Calculated properties

Within HSE06 + one-dimensional multiphonon theory, Y on Zr's site in monoclinic ZrO2 in P21/c (net spin 1 μB at charge 0 and 0 μB at charge -1) (remark: the same atoms are lower as another defect; the host also self-traps holes; from an extrapolated curve; near or past the s-wave limit, so it only shows fast capture; such values missed their lab check badly, and real capture can be far faster) is found to have a hole capture cross section by direct multiphonon emission at 300 K for the defect in charge state -1 of 1.9e-13 cm², a hole capture cross section by direct multiphonon emission at 150 K for the defect in charge state -1 of 2e-13 cm², a hole capture cross section by direct multiphonon emission at 450 K for the defect in charge state -1 of 1.8e-13 cm², a C_p (300 K, direct multiphonon capture, defect charge q = -1 before capture) of 1.2e-06 cm³/s and an apparent activation energy E_σ for hole capture at charge -1, from the cross-section near 300 K of 0.00 eV.
Within HISS + one-dimensional multiphonon theory with HSE06 coupling, the C_{Ge}–N_{Ge} center in diamond-cubic Ge (net spin 0 μB at charge -1 and 1 μB at charge -2, in a metastable form at charge -1) (remark: it has rearranged away from the named sites; one charge is never the lowest (negative U); other routes probably dominate; such values missed their lab check badly, and real capture can be far faster) is found to have a direct nonradiative multiphonon electron capture cross section at T = 300 K, initial charge state -1 of 2.3e-19 cm².
The C_{O}–K_{i} center in low quartz (SiO2) (net spin 1 μB at charge 0 and 0 μB at charge -1) was studied in r2SCAN + one-dimensional multiphonon theory with HSE06 coupling (remark: from an extrapolated curve; other routes probably dominate; such values missed their lab check badly, and real capture can be far faster), where its hole capture cross section by direct multiphonon emission at 300 K for the defect in charge state -1 equals 7.1e-22 cm².
Within HISS + one-dimensional multiphonon theory with HSE06 coupling, Mo on Sn's site in rutile SnO2 in P42/mnm (net spin 0 μB at charge +2 and 1 μB at charge +1) (remark: other routes probably dominate; such values missed their lab check badly, and real capture can be far faster) is found to have a direct nonradiative multiphonon electron capture cross section at T = 300 K, initial charge state +2 of 7.9e-20 cm².
Within r2SCAN + one-dimensional multiphonon theory with HSE06 coupling, a Cl_{P} center in zinc-blende GaP in F-43m, cubic (net spin 0 μB at charge +2 and 1 μB at charge +1) (remark: one charge is never the lowest (negative U); other routes probably dominate; such values missed their lab check badly, and real capture can be far faster) is found to have a direct nonradiative multiphonon electron capture cross section at T = 300 K, initial charge state +2 of 3.7e-21 cm².
Within HSE06 + one-dimensional multiphonon theory, the N_{O}–Vac_{Zn} center in monoclinic ZnGaInO4 in P2/m, monoclinic (with its cations ordered, on the O site with 2 Ga + 2 Zn neighbours at a mean 2.03 Å, net spin 0 μB at charge -1 and 1 μB at charge -2, in a metastable form at charge -1) (remark: one charge is never the lowest (negative U); a lower electronic state was found; such values missed their lab check badly, and real capture can be far faster) is found to have a direct nonradiative multiphonon electron capture cross section at T = 300 K, initial charge state -1 of 8.1e-24 cm², a direct nonradiative multiphonon electron capture cross section at T = 450 K, initial charge state -1 of 1.9e-22 cm², a nonradiative electron capture coefficient at 300 K, direct multiphonon emission, for a center initially in charge state -1 of 1.9e-16 cm³/s and a local Arrhenius activation energy of the electron-capture cross-section σ_n at about 300 K, trap charge -1 before capture of 0.19 eV.
Within r2SCAN + one-dimensional multiphonon theory with HSE06 coupling, an As_{Al} center in corundum (Al2O3) (net spin 1 μB at charge +1 and 0 μB at charge 0) (remark: one charge is never the lowest (negative U); other routes probably dominate; such values missed their lab check badly, and real capture can be far faster) is found to have a direct nonradiative multiphonon electron capture cross section at T = 300 K, initial charge state +1 of 4.1e-22 cm².
Within DD-r2SCAN + one-dimensional multiphonon theory with HSE06 coupling, a vanadium atom occupying a Ti lattice site in tetragonal TiSrO3 (net spin 0 μB at charge +1 and 1 μB at charge 0) (remark: depends on the cell's size; may include a distortion of the host itself; such values missed their lab check badly, and real capture can be far faster) is found to have a hole capture cross section by direct multiphonon emission at 300 K for the defect in charge state 0 of 1.2e-18 cm².
Within r2SCAN + one-dimensional multiphonon theory with HSE06 coupling, the W_{Hf}–Vac_{O} center in monoclinic HfO2 (on the O site with 3 Hf neighbours at a mean 2.08 Å, net spin 2 μB at charge +2 and 1 μB at charge +1, in a metastable form at charge +2 and +1) (remark: other routes probably dominate; such values missed their lab check badly, and real capture can be far faster) is found to have a direct nonradiative multiphonon electron capture cross section at T = 300 K, initial charge state +2 of 2.4e-19 cm².
The Bi_{Si}–Si_{i} center in diamond cubic Si (net spin 0 μB at charge +1 and 1 μB at charge 0, in a metastable form at charge 0) was studied in HSE06 + one-dimensional multiphonon theory (remark: from an extrapolated curve; such values missed their lab check badly, and real capture can be far faster), where its direct nonradiative multiphonon electron capture cross section at T = 300 K, initial charge state +1 equals 1.8e-14 cm², its direct nonradiative multiphonon electron capture cross section at T = 150 K, initial charge state +1 equals 1.3e-14 cm², its direct nonradiative multiphonon electron capture cross section at T = 450 K, initial charge state +1 equals 1.9e-14 cm², its nonradiative electron capture coefficient at 300 K, direct multiphonon emission, for a center initially in charge state +1 equals 3.7e-07 cm³/s and its local Arrhenius activation energy of the electron-capture cross-section σ_n at about 300 K, trap charge +1 before capture equals 0.01 eV.
Within HSE06 + one-dimensional multiphonon theory, the O_{N}–H_{i} center in wurtzite AlN (net spin 0 μB at charge +2 and 1 μB at charge +1, in a metastable form at charge +2) (remark: one charge is never the lowest (negative U); the pair isn't bound at some charges; the carrier changes its orbital on the way; one vibration describes it poorly; from an extrapolated curve; near or past the s-wave limit, so it only shows fast capture; such values missed their lab check badly, and real capture can be far faster) is found to have a direct nonradiative multiphonon electron capture cross section at T = 300 K, initial charge state +2 of 1.3e-13 cm², a direct nonradiative multiphonon electron capture cross section at T = 150 K, initial charge state +2 of 2.6e-13 cm², a direct nonradiative multiphonon electron capture cross section at T = 450 K, initial charge state +2 of 8.5e-14 cm², a nonradiative electron capture coefficient at 300 K, direct multiphonon emission, for a center initially in charge state +2 of 2.7e-06 cm³/s and a local Arrhenius activation energy of the electron-capture cross-section σ_n at about 300 K, trap charge +2 before capture of -0.03 eV.
The Ge_{Si}–Si_{C} center in 4H-SiC (on the hexagonal site of Si and the quasi-cubic site of C, net spin 1 μB at charge +1 and 0 μB at charge 0) was studied in HSE06 + one-dimensional multiphonon theory (remark: the same atoms are lower as another defect; near or past the s-wave limit, so it only shows fast capture; such values missed their lab check badly, and real capture can be far faster), where its hole capture cross section by direct multiphonon emission at 300 K for the defect in charge state 0 equals 3.7e-14 cm², its hole capture cross section by direct multiphonon emission at 150 K for the defect in charge state 0 equals 5.3e-14 cm², its hole capture cross section by direct multiphonon emission at 450 K for the defect in charge state 0 equals 2.9e-14 cm², its C_p (300 K, direct multiphonon capture, defect charge q = 0 before capture) equals 3.4e-07 cm³/s and its apparent activation energy E_σ for hole capture at charge 0, from the cross-section near 300 K equals -0.01 eV.
Within DD-r2SCAN + one-dimensional multiphonon theory with HSE06 coupling, a N_{i} center in ZrHfO4 in Pc, monoclinic (net spin 1 μB at charge +4 and 0 μB at charge +3, in a metastable form at charge +4) (remark: one charge is never the lowest (negative U); the host also self-traps holes; from an extrapolated curve; the repulsion is overstated; such values missed their lab check badly, and real capture can be far faster) is found to have a hole capture cross section by direct multiphonon emission at 300 K for the defect in charge state +3 of 3.2e-20 cm².
Within DD-r2SCAN + one-dimensional multiphonon theory with HSE06 coupling, a Cr_{La} center in hexagonal La2O3 in P-3m1, trigonal (net spin 0 μB at charge +3 and 1 μB at charge +2) (remark: the host also self-traps holes; such values missed their lab check badly, and real capture can be far faster) is found to have a hole capture cross section by direct multiphonon emission at 300 K for the defect in charge state +2 of 2.8e-18 cm².
A Ta_{i} center in β-Si3N4 in P63/m, hexagonal (net spin 1 μB at charge 0 and 0 μB at charge -1, in a metastable form at charge -1) was studied in HSE06 + one-dimensional multiphonon theory (remark: one charge is never the lowest (negative U); other routes probably dominate; such values missed their lab check badly, and real capture can be far faster), where its direct nonradiative multiphonon electron capture cross section at T = 300 K, initial charge state 0 equals 4e-19 cm², its direct nonradiative multiphonon electron capture cross section at T = 150 K, initial charge state 0 equals 5.7e-19 cm², its direct nonradiative multiphonon electron capture cross section at T = 450 K, initial charge state 0 equals 3.3e-19 cm², its nonradiative electron capture coefficient at 300 K, direct multiphonon emission, for a center initially in charge state 0 equals 5.6e-12 cm³/s and its local Arrhenius activation energy of the electron-capture cross-section σ_n at about 300 K, trap charge 0 before capture equals -0.01 eV.
Within HISS + one-dimensional multiphonon theory with HSE06 coupling, the Al_{Ga}–Vac_{Ga} center in hexagonal GaN (net spin 2 μB at charge -1 and 1 μB at charge -2) (remark: from an extrapolated curve; other routes probably dominate; such values missed their lab check badly, and real capture can be far faster) is found to have a hole capture cross section by direct multiphonon emission at 300 K for the defect in charge state -2 of 2e-21 cm².